First-principles data

With GGA-PBE, we obtain for B27 TiSi a density of states within about 0.4 eV of the Fermi level of 0.398 states/eV per atom.
Calculations on Ga6PNAs3Sb (Cm) (biaxially strained by +1% in the (010) plane) with GGA-PBEsol yield a density of states within about 0.4 eV of the Fermi level of 0.091 states/eV per atom.
Calculations on VZr4HfN6 (Pm) with r²SCAN yield a density of states within about 0.4 eV of the Fermi level of 0.400 states/eV per atom and a largest spin moment on one atom of 0.039 μB.
With GGA-PBEsol, we obtain for MoWTa4C6 (P3m1) a density of states within about 0.4 eV of the Fermi level of 0.386 states/eV per atom.
Calculations on FeAuTe2 (Cm) with GGA-PBEsol yield a density of states within about 0.4 eV of the Fermi level of 0.911 states/eV per atom and a largest spin moment on one atom of 2.731 μB.
Calculations on NbMn3Na2O8 (R-3m) with GGA-PBEsol (remark: not the ground state) yield a density of states within about 0.4 eV of the Fermi level of 0.495 states/eV per atom, a spin polarisation near the Fermi level of 70.98 % and a largest spin moment on one atom of 3.215 μB.
With TPSS, we obtain for fcc Ti a density of states within about 0.4 eV of the Fermi level of 1.652 states/eV per atom.
With PBE+D3(BJ), we obtain for In2ZnAg2S5 (P3m1) (+4.5% (0001) biaxial strain, out-of-plane dimension fixed) a density of states within about 0.4 eV of the Fermi level of 0.342 states/eV per atom, an energy relative to the unstrained cell of 25.25 meV/atom and a mean in-plane stress, positive in tension of 3.173 GPa.
Calculations on NbTa2N3 (Imm2) (biaxially strained by +2.4% in the (001) plane) with r²SCAN yield a density of states within about 0.4 eV of the Fermi level of 0.121 states/eV per atom and a mean in-plane stress, positive in tension of 13.87 GPa.
Calculations on NbSiC2 (P3m1) (ordered P3m1 structure with 38% unlike-atom pairs) with GGA-PBE yield a density of states within about 0.4 eV of the Fermi level of 0.373 states/eV per atom and an energy relative to the P63mc order of -50.23 meV/atom.
Calculations on W3HfO8 (P2/m) with GGA-PBEsol yield a density of states within about 0.4 eV of the Fermi level of 0.368 states/eV per atom.
Calculations on NiSb (Cmcm) with GGA-PBE yield a density of states within about 0.4 eV of the Fermi level of 0.520 states/eV per atom.